Simulation summary

Al₂LuScO₆ (space group #164) by PBE → calculated widest gap near the Fermi level 3.796 eV, calculated gap between filled and empty levels 3.796 eV
ZrGa2-type Al₂Ti by MACE-MPA-0 (machine-learned potential) → formation energy -0.43 eV per atom
ordered Mg₀.₂₅Zn₀.₁₂₅Cd₀.₆₂₅O (space group #6) by PBEsol → volume 14.5 Å³ per atom
(11-20) AlB2-type YB₂ surface, 6.5 Å thin film by r²SCAN → density of states within about 0.2 eV of the Fermi level 0.439 states/eV per atom
(311) Al surface, 10.9 Å thin film by r²SCAN+D3(BJ) → density of states within about 0.2 eV of the Fermi level 0.414 states/eV per atom
ordered In₀.₇₅Ga₀.₂₅Te₀.₅Se₀.₅ (space group #8) by HSE06 → calculated band gap 0.63 eV
Na6AsPS8 (space group P-4) by HSE06@PBE → calculated band gap 2.73 eV
ordered Mg₀.₇₅Cd₀.₂₅O (space group #221), neutral antisite magnesium on the cadmium sublattice, supercell size: 32 atoms, reference: pure elements by r²SCAN (remark: doubtful: it includes the strain energy of another functional's geometry) → formation energy -4.77 eV
(110) LiInO surface (space group #123), 8.6 Å thin film by PBE → work function 3.93 eV
beta-GaSe, two-dimensional crystal, 2-layer slab by PBE+D3(BJ) → electron affinity 3.95 eV; vs experimental value: GaSe (phase not stated): electron affinity 3.35 eV
C15 Zn₂Mg (space group #227), neutral magnesium vacancy defect, 24-atom cell, Mg-rich growth conditions by rSCAN (remark: doubtful: it includes the strain energy of another functional's geometry) → formation energy 1.11 eV
MoTiC (space group #156) by PBE → lattice constant a 3.015 Å, lattice constant c 4.822 Å, density 6.818 g/cm³, mean distance to the nearest neighbour 2.119 Å, shortest distance between two atoms 2.116 Å